DFT results

Q: What does ωB97M-V//ωB97X-D3(BJ) give for gaseous Rh(OH)2 (name: dihydroxorhodium)?
A: The Rh 4d AO contribution to the excess-electron MO (optimized anion) is 61 %, the Rh 5s AO contribution to the excess-electron MO (optimized anion) is 32 %, the O 2p AO contribution to the excess-electron MO (optimized anion) is 5 % and the r_rms (added-electron orbital, anion at its optimized geometry) is 1.4 Å.

Task: estimate the r²SCAN result for the (771) grain boundary (Σ = 99, symmetric tilt about [1-10]) in f.c.c. iridium.
Answer: largest cavity radius, center to nearest nucleus 2.09 Å

Task: estimate the ωB97M-V/SMD//B3LYP-D4 with no outer waters result for the uncharged aqueous species [Hg(SO4)(H2O)5] (octahedral, singlet, ligand bound by 1 sulfuryl O; ligand, in any protonation state: sulfate).
Answer: Wiberg bond order from Hg to the ligand's sulfuryl O 0.18, lowest Hg–O(H2O) WBI 0.10 and greatest Hg–Ow Wiberg index among the water ligands 0.13

Task: estimate the HSE06 result for Cr on Al's site in α-Al2O3 (R-3c) (charge 0, spin 3/2, about C3 symmetry, nucleus: O with 3 Al at 1.85 to 1.99 Å and 1 Cr at 1.99 Å, 1.99 Å from the atom with the most spin, mean of 3 alike).
Answer: ¹⁷O A-tensor eigenvalue of smallest magnitude -0.29 MHz, intermediate-magnitude principal value of the ¹⁷O hyperfine tensor 0.90 MHz, principal component of A(¹⁷O) with the largest absolute value 3.66 MHz and core-polarisation term of the isotropic ¹⁷O HFCC -0.14 MHz

Task: estimate the HSE06 result for Sb on the Al site in rhombohedral aluminum trifluoride (remark: a further charge may be stable).
Answer: most positive thermodynamically stable charge state 2 e

Q: What does transition-state theory on optB88-vdW//r²SCAN+rVV10 give for the reaction [C2H3O2]* + HfCp2Me2 → Me* + [C2H3O2]Hf(C5H5)2Me (HfCp2Me2 = bis(cyclopentadienyl)dimethylhafnium) at a full inhibitor layer of acetic acid (bound by AcOH + NH2* → C2H3O2* + NH3; 4.3 per nm²), less one molecule per cell, on amorphous Si3N4 with 4.3 NH2 and 4.3 NH per 100 Å² of surface (1.16 nm² cell, gas at 10 Pa) (remark: not checked against measurements; its edge-sharing tetrahedra may be unusually reactive; one patch of a glass that a learned potential made; the slab has a lower form; with estimated vibrations)?
A: The log10 of the net rate per site in s⁻¹ at 150 °C, for this reaction in the absence of competing ones is -16.4, the log10 of the net rate per site in s⁻¹ at 250 °C, for this reaction in the absence of competing ones is -13.9 and the log10 of the net rate per site in s⁻¹ at 350 °C, for this reaction in the absence of competing ones is -12.2.

Task: estimate the ωB97X-D3(BJ) result for gaseous In(NMe2)3⁺ (doublet, cation of: tris(dimethylamido)indium).
Answer: Hirshfeld charge on In 0.75 e, min. Hirshfeld charge, single NMe2 ligand -0.07 e, most positive Hirshfeld fragment charge of a dimethylamido (NMe2) ligand 0.39 e, Hirshfeld Nα − Nβ for the In atom 0.01, minimum Hirshfeld spin population on a single dimethylamido ligand 0.01 and max. Hirshfeld spin on one NMe2 ligand 0.97

Task: estimate the PBE0-D3(BJ)//ωB97X-D3(BJ) result for an intermediate of the gas-phase oxygen transfer Co(CO)3 + N2O → CoO(CO)3 + N2 (doublet, with both the old and the new bonds) (remark: not checked against measurements; spin-contaminated).
Answer: H − H(separated reactants) at 298 K 56.1 kJ mol⁻¹

Q: What does HSE06-D3(BJ)//r²SCAN+rVV10 give for the etch step (*Si)2SiF2 + HCl(g) → (*Si)SiClF2 + *SiH (HCl breaking the Si-Si back bond; once the site has reacted with 1 F2) on Si(111) surface with each topmost Si atom bonded to one F atom (1.15 nm² cell) (remark: r2SCAN+rVV10 missed its lab check on barriers; an adsorbed atom starts beneath the surface; other bonds change too)?
A: The reverse barrier height is 2.05 eV.

Task: estimate the transition-state theory on HSE06-D3(BJ)//r²SCAN+rVV10 result for tetraisopropoxohafnium adsorbed on a full inhibitor layer of bis(dimethylamino)dimethylsilane (bound by SiMe2(NMe2)2 + H* → SiC4H12N* + C2H7N; 2.1 per nm²) on a-SiO2 with an OH site density of 4.1 sites/nm² (1.45 nm² cell) (remark: not checked against measurements; one patch of a glass that a learned potential made; the slab has a lower form; with estimated vibrations).
Answer: Ea(molecular desorption, 250 °C) in the Arrhenius rate law 0.95 eV, log10(k_des/s⁻¹) for molecular desorption at 150 °C 10.6 and log10(k_des/s⁻¹) for molecular desorption at 250 °C 12.8

Q: What does PBEsol ΔSCF on r²SCAN+rVV10 geometries give for a Ge atom (in Br2Ge; bonded to 2 Br, and to 3 Cu of the surface) of reacted GeBr4 (split into Br2Ge (on Cu) and 2 × Br (on Cu)) on clean (111) surface of copper (coverage 1.14 per nm²) (remark: its lab check passed, but had no case like this; a 3p hole stands in for the 3d one; other products may be lower)?
A: The Ge 3d5/2 binding energy (referenced to the Fermi level, calibrated to one measured line) is 29.66 eV.

Task: estimate the HISS result for O_i in a-InGaZnO4 (quench rate 3 K/ps) (at a site where it rests at charge 0 as a peroxide ion, with O bonded to Ga at 1.89 Å, Zn at 2.01 Å, Ga at 2.27 Å, and O bonded to Ga at 1.96 Å, Zn at 2.26 Å) (remark: a learned potential made the glass; not checked against measurements, and a related check on crystals missed; a single hole may be bound too weakly; one site in one model).
Answer: Ec − ε(0/-) 1.66 eV, Ec − ε(-/2-) 1.41 eV, ε(0/-) − Ev 1.83 eV and ε(-/2-) − Ev 2.09 eV

Task: estimate the r²SCAN+rVV10 result for the ligand transfer O* + SOCl2 → O-SOCl* + Cl*, which hands Cl to a top Ti atom (originally bonded to 5 O) on clean rutile TiO2(110) surface (1.15 nm² cell) (remark: not checked against measurements; sensitive to the slab's thickness).
Answer: E(TS) − E(adsorbed state) 0.24 eV, transition-state energy relative to the separated reactants -0.80 eV, activation energy of the reverse reaction 1.31 eV and overall activation energy, taken as the largest climb from any state to a later one 0.24 eV

Q: What does r²SCAN+rVV10 give for As on Sb's site in rhombohedral Sb2Te3 (R-3m)?
A: The Bader charge on As for defect charge state q = 0 is 0.22 e.

Q: What does r²SCAN+rVV10 give for zinc blende Ga0.75Sc0.25N with Y on 12.5% of the cation sites (stress-free, one quasi-random Ga30Sc12Y6N48 cell) (remark: not checked against measurements)?
A: The energy difference from the wurtzite phase, E − E_wurtzite is 78.1 meV per formula unit.

Task: estimate the scalar-relativistic MP2 result for a neutral Nb atom interacting with a neutral I atom in vacuum (lowest electronic state found, head-on collision, by centre-of-mass energy) (remark: not checked against measurements).
Answer: apsis of the collision at 1000 eV 0.708 Å and apsis of the collision at 3000 eV 0.506 Å

Q: What does r²SCAN on r²SCAN+rVV10 geometries give for the reaction B-O + HF → B-F + H-O of one molecule with one B-O bond in borosilicate glass with a 4:15 molar ratio of boron to silicon (model composition Si30B8O72) (mean over 3 typical bonds) (remark: barely checked against measurements; the glass is a bond-switching model; probably about 0.2 eV too low, to judge by coupled cluster on molecules; at some sites the attacked bond doesn't fully break)?
A: The E(TS) − E(free molecule) − E(empty glass) is 0.77 eV and the activation energy relative to the molecule's lowest-energy state next to the bond is 1.09 eV.

Q: What does r²SCAN+rVV10+SOC give for an adatom of Sn on free-standing monolayer SnS (puckered) (remark: such values missed their lab check)?
A: The ε(0/-) − Ev is 1.51 eV, the Ec − ε(0/-) is 0.27 eV and the (0/-1) charge transition level relative to the vacuum level is -3.45 eV.

Task: estimate the r²SCAN result for an O atom (bonded to 2 In and 1 Ga; to 2 In and 2 Ga without the defect; 3.82 Å from the defect) at an O vacancy (charge +2; the missing O was bonded to 1 In, 2 Ga and 1 Zn; nearest metals Ga at 2.1 Å, Ga at 2.2 Å, In at 2.7 Å, Ga at 3.0 Å and Zn at 3.1 Å) in amorphous phase of In-Ga-Zn-O with 2:1:1 cation stoichiometry (remark: not checked against measurements; a learned potential made the glass; includes a lasting rearrangement of the glass; without the cell's charged background, about 0.2 eV higher per unit of positive charge; with the core hole its sign may differ).
Answer: initial-state O 1s binding energy relative to the average for oxygen in the defect-free film -0.32 eV and initial-state O 1s core-level binding energy shift relative to the same atom in the defect-free structure -0.21 eV

Task: estimate the rev-vdW-DF2 result for the reaction Ni(dmap)2* → Ni(CH3N(CH3)CHCH(CH3)O)(dmap)* + H* on Ni/Si-terminated NiSi(111) (dmap: 1-dimethylamino-2-propoxide) (remark: the surface itself rearranges; DFT didn't follow the whole path).
Answer: C-H bond length in the transition state (breaking bond) 1.65 Å, TS imaginary mode frequency with a frozen slab (absolute value) 857 1/cm, net adsorbate charge at the transition state from Bader analysis -1.39 e and E_ZPE(TS) − E_ZPE(IS) -0.15 eV

Q: What does r²SCAN + Landauer transport give for C substitutionals on Si sites at the (011) TB in C54 TiSi2 (3.53 solute atoms per nm², with a the shortest axis and c the longest) (remark: this method missed its lab check on pure metals' clean boundaries)?
A: The solute-induced increase in specific grain boundary resistance is 0.174 fΩ m², the ASR (area-specific resistance) is 0.997 fΩ m², the average probability of electron reflection is 37.9 % and the G/A (Landauer) is 0.3801 ×10¹⁵ S/m².

Q: What does ωB97X-D3(BJ) give for the transition state of the gas-phase ligand exchange SiHCl3 + AlI3 → SiHCl2I + AlClI2 (singlet path)?
A: The imag. freq. (abs. value) is 113 1/cm and the q_Hirshfeld (first reactant fragment) is 0.03 e.

Task: estimate the harmonic transition-state theory on RPBE//rev-vdW-DF2 result for the reaction MoO2Cl2* → MoO2Cl* + Cl* on Si-terminated tetragonal MoSi2(112) precovered with 4.8 Cl per nm² (1.24 nm² cell) (remark: the surface itself rearranges; the layer rearranges into a higher form than its reference, and a lower one may exist; may be too fast, as any rise to the separated fragments isn't counted; the reactant is unbound in this method, so this means little).
Answer: log10(k1/s⁻¹), forward step, T = 200 °C 11.9, log10(k1/s⁻¹), forward step, T = 300 °C 12.0 and log10(k1/s⁻¹), forward step, T = 400 °C 12.1

Q: What does r²SCAN give for Ru2MgSc3 (P4/mmm, tetragonal) (r2SCAN structure)?
A: The ρ₀λ product along a (constant mean free path approximation) is 12.8 ×10⁻¹⁶ Ω m², the product of bulk resistivity and electron mean free path for current along c, with constant mean free path is 11.3 ×10⁻¹⁶ Ω m² and the ρ0λ from the directionally averaged conductivity in the constant-mean-free-path approximation is 12.3 ×10⁻¹⁶ Ω m².